{"formula": "HfSiC2", "sg": "P6_3mc", "case": "+1.5% biaxial strain in the (10-10) plane", "xc": "PBEsol", "energy difference ΔE with respect to the unstrained lattice [meV per atom]": 5.613, "mean in-plane normal stress in the tension-positive convention [GPa]": 4.620}